First-principles data

SnAu5 (C2/m) | mTASK | average DOS within approximately ±0.4 eV of the Fermi level 0.257 states/eV per atom
Ga6As5Sb (P3m1), neutral V(Ga) (site 2 of 6), 36-atom host supercell | DFT (PBEsol) (remark: doubtful: the moment doesn't fit the electron count, so bands are partly filled on this k-mesh) | M_tot per cell 0.555 Bohr magnetons | largest on-site spin moment 0.054 Bohr magnetons
cubic Mg2Si | MS-PBEl | median energy of optical transitions 3.144 eV
TiWNb2O8(100) slab (Cmmm), t_film = 3.4 Å | PBEsol+DMFT | max. long-lived d moment (PM state) 0.852 Bohr magnetons | largest instantaneous d-electron local moment 1.641 Bohr magnetons | effective mass enhancement 2.024
Bi2MgGa (P4/mmm) | LAK | theoretical Eg 0.00 eV
Ni3Co3La3As5P (P2), dopants far apart | r²SCAN+rVV10 | average DOS within approximately ±0.4 eV of the Fermi level 0.558 states/eV per atom
Ni12Hf2Si7 (P-3) | MS-B86bl | average DOS within approximately ±0.4 eV of the Fermi level 0.484 states/eV per atom
AuSrAs(110) slab (I41md), t_film = 7.7 Å | HSE06 hybrid DFT | EA 3.31 eV